- Mg3RhAl3Si2 in P-62m, #189: PET-OMat-S (machine-learned potential) C44 44.00 GPa, Poisson's ratio (Hill) 0.297, polycrystalline P-wave velocity 6.353 km s⁻¹, isotropic aggregate VS 3.416 km s⁻¹, Debye characteristic temperature from elastic data 439.8 K